First-principles data

* monoclinic Ba$_4$PdPt$_3$Te$_4$ in C2: DFT-PBEsol formation energy -1.1 eV/atom
* Nb3As in Pm-3n: optPBE-vdW formation energy -0.3 eV/atom
* tetragonal SrRuGa in P4/nmm: DFT-HSE06 formation energy -0.4 eV/atom
* GeC7 in P-43m: OFR2 (remark: doubtful: it includes the strain energy of another functional's geometry) formation energy 0.7 eV/atom
* tetragonal TaRu$_2$Si in P4/mmm: rev-vdW-DF2 (remark: doubtful: it includes the strain energy of another functional's geometry) formation energy -0.5 eV/atom
* tetragonal Sc$_5$Co$_4$Ni in P4/mmm: DFT (LDA) (remark: doubtful: it includes the strain energy of another functional's geometry) formation energy -0.4 eV/atom
* hexagonal CdYZn$_4$ in P6/mmm: optPBE-vdW formation energy -0.3 eV/atom
* tetragonal NbTi$_3$Ge$_2$ in I4mm: DFT (LDA) formation energy -0.6 eV/atom
* monoclinic LiScBr$_4$ in P2/m: rVV10 formation energy -1.9 eV/atom
* tetragonal WTi$_2$Pt in P4/mmm: PET-OMAD-S (machine-learned potential) formation energy -0.5 eV/atom
* orthorhombic Sc$_3$IrGaAl$_2$Ge$_2$ in Amm2: rSCAN (remark: doubtful: it includes the strain energy of another functional's geometry) formation energy -0.9 eV/atom
* monoclinic Mg$_4$ZnS$_2$SeTe$_2$ in Cm: DFT-r2SCAN formation energy -1.2 eV/atom
* rhombohedral CaInSCl in R3m: optPBE-vdW formation energy -1.7 eV/atom
* Ag2ScPd2 in C2/m: DFT-PBEsol formation energy -0.5 eV/atom
* TiNiPd2 in P4/mmm: PET-OMat-S (machine-learned potential) formation energy -0.6 eV/atom
* rhombohedral SnGeSb$_2$Se$_5$ in R3m: r²SCAN+rVV10 formation energy -0.3 eV/atom
* Al2SnO5 in Cmcm: DFT (LDA) (remark: doubtful: it includes the strain energy of another functional's geometry) formation energy -2.7 eV/atom
* orthorhombic MoAg$_3$ in Pmmm: DFT (LDA) (remark: doubtful: it includes the strain energy of another functional's geometry) formation energy 0.4 eV/atom
* monoclinic Al$_5$NAs$_2$PSb in Cm: LAK (remark: doubtful: it includes the strain energy of another functional's geometry) formation energy -0.5 eV/atom
* cubic Ni$_6$Zn$_2$N in Fm$\bar{3}$m: r²SCAN-L formation energy -0.2 eV/atom
* trigonal Rb$_2$LiAlF$_6$ in P$\bar{3}$m1: revTPSS (remark: doubtful: it includes the strain energy of another functional's geometry) formation energy -3.2 eV/atom
* tetragonal TiMnRu$_2$ in P4/mmm: DFT-HSE06 formation energy -0.5 eV/atom
* tetragonal CaCu$_2$Zn$_2$ in I4/mmm: DFT (LDA) formation energy -0.2 eV/atom
* tetragonal In$_2$GaAl$_2$N$_5$ in I$\bar{4}$m2: DFT-PBEsol formation energy -0.6 eV/atom